crystal, case, functional, remark, result
3C-SiC, "Cu replacing Si, in its lowest form at each charge", r2SCAN, the spin is unsure; not checked against measurements, "lowest eigenvalue of the elastic dipole tensor in charge state +1, with the Fermi level at the VBM (positive for lattice expansion) -1.0 eV; intermediate principal value of the elastic dipole tensor (positive = expansive) for charge state +1, Fermi level at the VBM 6.2 eV; largest elastic dipole eigenvalue at charge +1, Fermi energy at the valence-band maximum (positive if the lattice expands) 6.2 eV"
monoclinic HfO2, "Co interstitial, in its lowest form at each charge", DD-r²SCAN, the supercell may bias an open shell's anisotropy; not checked against measurements, "lowest eigenvalue of the elastic dipole tensor in charge state +3, with the Fermi level at the VBM (positive for lattice expansion) 0.2 eV; intermediate principal value of the elastic dipole tensor (positive = expansive) for charge state +3, Fermi level at the VBM 9.8 eV; largest elastic dipole eigenvalue at charge +3, Fermi energy at the valence-band maximum (positive if the lattice expands) 16.9 eV"